Within r2SCAN, an In atom (bonded to 6 O; 3.61 Å from the defect) at interstitial H (charge -1; as H on metal; nearest metals In at 1.8 Å, In at 1.9 Å, In at 2.6 Å, Zn at 3.2 Å and In at 3.6 Å) in a-InGaZnO₄ model prepared by cooling at 270 K/ps (remark: such values missed their lab check, which had only other elements; a learned potential made the glass; usually not the lowest form at this charge) is found to have a quadrupole coupling C_Q of ¹¹⁵In of -93 MHz and a field-gradient asymmetry η of 0.82. An In atom (bonded to 4 O at 2.00 to 2.14 Å) in amorphous In-Ga oxide (In:Ga = 1:1) (defect-free, quenched sample 4) was studied in r2SCAN with semicore states (remark: such values missed their lab check, which had only other elements; a learned potential made the glass; the sign means little, as η is near 1), where its quadrupole coupling C_Q of ¹¹⁵In equals -351 MHz. Within r2SCAN, an In atom (neighbours O at 2.06, 2.15, 2.20 and 2.23 Å; H at 1.93 Å; nearest metal Zn at 2.95 Å; 1.87 Å from the defect) at an O vacancy holding two H (charge +2; as one H on metal and a hydroxyl; the missing O was bonded to 3 In and 1 Zn; nearest metals In at 1.9 Å, In at 2.3 Å, Zn at 2.6 Å, In at 2.8 Å and In at 3.4 Å) in a-InGaZnO (In:Ga:Zn = 10:1:1) (remark: such values missed their lab check, which had only other elements; a learned potential made the glass) is found to have a quadrupole coupling C_Q of ¹¹⁵In of 286 MHz and a field-gradient asymmetry η of 0.43. Within LAK on r2SCAN geometries, an In atom (bonded to 5 O; 3.13 Å from the defect) at interstitial H (charge -1; as a hydroxyl; nearest metals In at 2.5 Å, In at 2.7 Å, Zn at 2.8 Å, Zn at 2.8 Å and In at 2.9 Å) in a-InGaZnO (In:Ga:Zn = 2:1:1) (remark: such values missed their lab check, which had only other elements; a learned potential made the glass; the structure isn't a minimum in HSE06; metals trap two of the electrons, and in HSE06 such forms are almost never as stable as charge +1; includes a lasting rearrangement of the glass; the sign means little, as η is near 1) is found to have a quadrupole coupling C_Q of ¹¹⁵In of 214 MHz.